Simulation summary

Q: What does r2SCAN give for Ti4Nb3Bi in P4/mmm (remark: With all its spins parallel, the crystal lies 31 meV per spin above this order in r2SCAN, which is far less than in the model. So its spins don't follow the model, and none of these values can be relied on)?
A: The mean atomic spin moment of titanium including its induced spin density is 1.2 Bohr magnetons.

Task: estimate the r2SCAN+U result for MgCoTeO6 in P-31c.
Answer: mean atomic spin moment of cobalt including its induced spin density 1 Bohr magnetons

Task: estimate the r2SCAN+U result for SrZnMnF6 in P312.
Answer: mean atomic spin moment of manganese including its induced spin density 5 Bohr magnetons

Q: What does r2SCAN give for CaPtGeO6 in P-31c?
A: The mean atomic spin moment of platinum including its induced spin density is 2 Bohr magnetons.

Q: What does r2SCAN give for gadolinium aluminate perovskite in Pnma?
A: The mean atomic spin moment of gadolinium including its induced spin density is 7 Bohr magnetons.

Q: What does r2SCAN give for zirconium monochloride (ZrCl) in P-3m1?
A: The mean atomic spin moment of zirconium including its induced spin density is 0.14 Bohr magnetons.

Task: estimate the r2SCAN+U+rVV10 result for RbFeInCl6 in C2.
Answer: mean atomic spin moment of iron including its induced spin density 4 Bohr magnetons

Task: estimate the r2SCAN result for Cr2ZrO7 in Pnnm.
Answer: mean atomic spin moment of chromium including its induced spin density 1 Bohr magnetons

Q: What does r2SCAN give for TaFeCoZn in F-43m?
A: The mean atomic spin moment of iron including its induced spin density is 1.47 Bohr magnetons and the mean atomic spin moment of cobalt including its induced spin density is 0.96 Bohr magnetons.

Q: What does r2SCAN+U give for BiMnWO6 in Cc?
A: The mean atomic spin moment of manganese including its induced spin density is 4 Bohr magnetons.

Task: estimate the r2SCAN+U result for NaTiVF6 in C2/c.
Answer: mean atomic spin moment of titanium including its induced spin density 1 Bohr magnetons and mean atomic spin moment of vanadium including its induced spin density 3 Bohr magnetons

Task: estimate the r2SCAN result for ordered YMg0.5Zn0.5 in P4/mmm.
Answer: mean atomic spin moment of yttrium including its induced spin density 0.17 Bohr magnetons

Task: estimate the r2SCAN+U result for RbFe(SO4)2 in P-3.
Answer: mean atomic spin moment of iron including its induced spin density 5 Bohr magnetons

Task: estimate the r2SCAN+U result for HgNiF2 in Fdd2.
Answer: mean atomic spin moment of nickel including its induced spin density 2 Bohr magnetons

Q: What does r2SCAN give for Li4TiTcO6 in C2?
A: The mean atomic spin moment of technetium including its induced spin density is 3 Bohr magnetons.

Task: estimate the r2SCAN result for Cr2C in P-31m (remark: With all its spins parallel, the crystal lies 104 meV per spin above this order in r2SCAN, which is far less than in the model. So its spins don't follow the model, and none of these values can be relied on).
Answer: mean atomic spin moment of chromium including its induced spin density 1.9 Bohr magnetons

Q: What does r2SCAN give for Ag2NiO3 in P-3m1?
A: The mean atomic spin moment of silver including its induced spin density is 0.59 Bohr magnetons and the mean atomic spin moment of nickel including its induced spin density is 1.18 Bohr magnetons.

Q: What does r2SCAN+U give for TlZnMoF6 in Imma?
A: The mean atomic spin moment of molybdenum including its induced spin density is 3 Bohr magnetons.

Task: estimate the r2SCAN+U result for SnMoF6 in P-1.
Answer: mean atomic spin moment of molybdenum including its induced spin density 2 Bohr magnetons

Q: What does r2SCAN+U give for Ag2CoPdF6 in P-1?
A: The mean atomic spin moment of cobalt including its induced spin density is 3 Bohr magnetons.

Task: estimate the r2SCAN+rVV10 result for Rb2TaBr4F2 in C2/m.
Answer: mean atomic spin moment of tantalum including its induced spin density 1 Bohr magnetons

Q: What does r2SCAN give for LaRh2Cu4 in I4/mmm?
A: The mean atomic spin moment of rhodium including its induced spin density is 0.65 Bohr magnetons.

Q: What does r2SCAN+rVV10 give for TlAg2OsCl8 in P-1?
A: The mean atomic spin moment of osmium including its induced spin density is 3 Bohr magnetons.

Q: What does r2SCAN give for CaNbSi2O7 in C2?
A: The mean atomic spin moment of niobium including its induced spin density is 1 Bohr magnetons.

Q: What does r2SCAN+U+rVV10 give for MnH2Cl4 in C2/m?
A: The mean atomic spin moment of manganese including its induced spin density is 5 Bohr magnetons.

Task: estimate the r2SCAN result for h-MnScO3.
Answer: mean atomic spin moment of manganese including its induced spin density 3.82 Bohr magnetons

Q: What does r2SCAN give for Bi2FeGaO6 in Cm?
A: The mean atomic spin moment of iron including its induced spin density is 4.86 Bohr magnetons.

Q: What does r2SCAN give for Hf2MnAu in P4/mmm?
A: The mean atomic spin moment of manganese including its induced spin density is 2 Bohr magnetons.

Task: estimate the r2SCAN result for CaGaF6 in Fm-3m.
Answer: mean atomic spin moment of fluorine including its induced spin density 0.17 Bohr magnetons

Q: What does r2SCAN give for RbCuMnS2 in I-4m2?
A: The mean atomic spin moment of manganese including its induced spin density is 4.79 Bohr magnetons.

Task: estimate the r2SCAN+U result for LiScVCl6 in P-31c.
Answer: mean atomic spin moment of vanadium including its induced spin density 3 Bohr magnetons

Task: estimate the r2SCAN result for 2H-silver nickelate in P6_3/mmc.
Answer: mean atomic spin moment of nickel including its induced spin density 1 Bohr magnetons